DFT results

When the rhombohedral CdPb<sub>4</sub>S<sub>3</sub>Se<sub>2</sub> (11-20) surface (No. 160) (6.2 Å thick film) is calculated with DFT (r2SCAN) (remark: doubtful: the cell's symmetry or starting geometry may have kept it from a lower structure), the surface energy is 0.47 J/m2. We ran rev-vdW-DF2 on the (100) surface of HfPdGa2 (Pnma) (13.0 Å film) (remark: doubtful: it includes the strain energy of another functional's geometry) and found that its surface energy is 1.90 J/m2. We ran PET-OMAD-S (machine-learned potential) on the (110) surface of Y2Ni3 (Cmce) (8.8 Å film) and found that its surface energy is 1.49 J/m2. When the monoclinic Nb<sub>2</sub>Zr<sub>3</sub>N<sub>5</sub> (110) surface (No. 12) (12.0 Å thick film) is calculated with PET-MAD-S 1.6 (machine-learned potential), the surface energy is 2.34 J/m2. When the (100) surface of BaMg2O3 (Immm) (3.5 Å film) is calculated with DFT (r2SCAN), the surface energy is 1.20 J/m2. When the (100) surface of Ba2Au2Sn (Immm) (7.1 Å film) is calculated with SevenNet-0 (machine-learned potential), the surface energy is 0.37 J/m2. We ran optB88-vdW on the (110) surface of TaRh4Al5 (P4/mmm) (8.3 Å film) (remark: doubtful: it includes the strain energy of another functional's geometry) and found that its surface energy is 1.94 J/m2. We ran rev-vdW-DF2 on the (100) face of tetragonal tetraberyllium boride (Be<sub>4</sub>B) (No. 129) (10.0 Å thick film) (remark: doubtful: it includes the strain energy of another functional's geometry) and found that its surface energy is 2.25 J/m2.